Simulation summary

Ta3NbN4 [Imm2], +0.5% biaxial strain in the (010) plane / r2SCAN / a-axis lattice constant: 2.958 Å / lattice parameter b: 11.52 Å / c lattice constant: 5.124 Å / D_calc: 13.15 g cm⁻³ / average nearest-neighbour interatomic distance: 2.229 Å / minimum first-shell coordination distance d_min of Nb: 2.241 Å
C7H3ClN2O2 [P-1, No. 2], at 3 GPa / r2SCAN+D3(BJ) (remark: doubtful) / me*: 5.27 m0
Nb2Ru [P-3m1, No. 164] / rSCAN / electronic DOS in a window of about ±0.2 eV centered on the Fermi energy: 0.433 states/eV per atom
Ru2NiRhAl2 [P4mm, No. 99], at 5 GPa / PBEsol / electronic DOS in a window of about ±0.4 eV centered on the Fermi energy: 0.845 states/eV per atom